compound	space group	case	method	surface formation energy [J m-2]
NaCuTe	#129	(001) slab	DFT (r2SCAN)	0.2
wurtzite GaN	#186	(21-30) slab	r²SCAN+rVV10	2.2
Ag3BiSe4	#12	(20-1) slab	DFT (r2SCAN)	0.4
Tl2CdGeTe4	#121	(100) slab	DFT (r2SCAN)	0.2
Be2GeSiP4	I-4	(121) surface	r²SCAN+rVV10	1.4
Hf3Si	P42/n	(310) surface	r²SCAN+rVV10	2.4
AlI3Cl6	#15	(101) slab	r²SCAN+rVV10	0.2
Sc2Ge	#62	(112) slab	DFT (r2SCAN)	1.5